Computed values

RPBE predicts that one adsorbed Au atom on an Nb(100) substrate (remark: the same calculation in r2SCAN+rVV10 missed its lab check on metal adatoms) has an adsorption energy from the free atom (negative if bound) of -3.641 eV. r2SCAN+rVV10 predicts that one adsorbed O atom on an Al(100) substrate (remark: not checked against measurements; the adatom is metastable, as it's lower once it enters or rearranges the surface; the adatom is partly embedded, or the surface buckles under it) has an adsorption energy from the free atom (negative if bound) of -6.847 eV. rev-vdW-DF2 predicts that a lone Mo adatom on biaxially stretched single-layer WSe2 (1.5% tensile strain) (remark: the same calculation in r2SCAN+rVV10 missed its lab check on metal adatoms; a closer site of lower spin may have been missed) has an adsorption energy from the free atom (negative if bound) of -0.885 eV. PBEsol gives one adsorbed N atom on an Ru(10-10) substrate (remark: not checked against measurements) an adsorption energy from the free atom (negative if bound) of -6.370 eV.